## Ca<sub>2</sub>Nb<sub>2</sub>O<sub>7</sub> (Cmc2<sub>1</sub>, no. 36), mobile electrons
r2SCAN+SOC results
highest power factor over relaxation time (300 K): 11 ×10¹⁰ W/(m K² s)
highest power factor over relaxation time (600 K): 23 ×10¹⁰ W/(m K² s)
highest power factor over relaxation time (900 K): 30 ×10¹⁰ W/(m K² s)

## Mg2Ge3O8 (C2/m), holes
r2SCAN+SOC results
highest power factor over relaxation time (300 K): 24 ×10¹⁰ W/(m K² s)
highest power factor over relaxation time (600 K): 38 ×10¹⁰ W/(m K² s)
highest power factor over relaxation time (900 K): 42 ×10¹⁰ W/(m K² s)

## Cu2HgSnS4 (Pmn21), holes
HSE06+SOC results
highest power factor over relaxation time (with a coefficient of at least 100 microvolt per K, 300 K): 8.8 ×10¹⁰ W/(m K² s)

## MoP<sub>2</sub>O<sub>8</sub> (P2<sub>1</sub>2<sub>1</sub>2, no. 18), hole carriers
HSE06+SOC results
remark: The holes are so heavy that they may hop rather than move in bands, which the calculation assumes
highest power factor over relaxation time (300 K): 1.6 ×10¹⁰ W/(m K² s)
highest power factor over relaxation time (600 K): 0.93 ×10¹⁰ W/(m K² s)
highest power factor over relaxation time (900 K): 0.74 ×10¹⁰ W/(m K² s)

## Ba<sub>2</sub>GeTe<sub>2</sub>S<sub>2</sub> (P2<sub>1</sub>/m, no. 11), mobile electrons
HSE06+SOC results
highest power factor over relaxation time (with a coefficient of at least 100 microvolt per K, 300 K): 5.6 ×10¹⁰ W/(m K² s)

## NaNbS<sub>2</sub> (P6<sub>3</sub>/mmc, no. 194), mobile electrons
HSE06+SOC results
highest power factor over relaxation time (300 K): 22 ×10¹⁰ W/(m K² s)
highest power factor over relaxation time (600 K): 59 ×10¹⁰ W/(m K² s)
highest power factor over relaxation time (900 K): 93 ×10¹⁰ W/(m K² s)

## CeMg2Si2-type BaPd<sub>2</sub>As<sub>2</sub>, mobile electrons
r2SCAN+SOC results
remark: The undoped crystal's own electrons and holes change the coefficient by 10 μV/K or more up to 10²¹ per cm³ at 300 K, up to 10²¹ at 600 K and up to 10²¹ at 900 K, and the second set's often at heavier doping and lower temperature too. Those values hang on the overlap, and on giving electrons and holes the same relaxation time. r2SCAN can close a real gap
highest power factor over relaxation time (300 K): 2.1 ×10¹⁰ W/(m K² s)
highest power factor over relaxation time (600 K): 5.6 ×10¹⁰ W/(m K² s)
highest power factor over relaxation time (900 K): 9.1 ×10¹⁰ W/(m K² s)

## NaZnAs (P4/nmm, no. 129), mobile electrons
r2SCAN+SOC results
remark: The undoped crystal's own electrons and holes change the coefficient by 10 μV/K or more up to 10¹⁸ per cm³ at 900 K, and the second set's often at heavier doping and lower temperature too. Those values hang on the gap, and on giving electrons and holes the same relaxation time. r2SCAN usually makes a gap too narrow
highest power factor over relaxation time (300 K): 7.4 ×10¹⁰ W/(m K² s)
highest power factor over relaxation time (600 K): 32 ×10¹⁰ W/(m K² s)
highest power factor over relaxation time (900 K): 69 ×10¹⁰ W/(m K² s)

## Tl<sub>2</sub>SiS<sub>3</sub> (P-1, no. 2), mobile electrons
r2SCAN+SOC results
highest power factor over relaxation time (300 K): 15 ×10¹⁰ W/(m K² s)
highest power factor over relaxation time (600 K): 30 ×10¹⁰ W/(m K² s)
highest power factor over relaxation time (900 K): 39 ×10¹⁰ W/(m K² s)

## Sr<sub>2</sub>ScTaS<sub>6</sub> (P2<sub>1</sub>/c, no. 14), hole carriers
HSE06+SOC results
highest power factor over relaxation time (300 K): 4.8 ×10¹⁰ W/(m K² s)
highest power factor over relaxation time (600 K): 14 ×10¹⁰ W/(m K² s)
highest power factor over relaxation time (900 K): 24 ×10¹⁰ W/(m K² s)

## BiMg<sub>2</sub>InO<sub>6</sub> (R3, no. 146), hole carriers
r2SCAN+SOC results
highest power factor over relaxation time (300 K): 27 ×10¹⁰ W/(m K² s)
highest power factor over relaxation time (600 K): 32 ×10¹⁰ W/(m K² s)
highest power factor over relaxation time (900 K): 31 ×10¹⁰ W/(m K² s)

## BaZnOTe (P6<sub>3</sub>mc, no. 186), mobile electrons
r2SCAN+SOC results
highest power factor over relaxation time (300 K): 12 ×10¹⁰ W/(m K² s)
highest power factor over relaxation time (600 K): 40 ×10¹⁰ W/(m K² s)
highest power factor over relaxation time (900 K): 74 ×10¹⁰ W/(m K² s)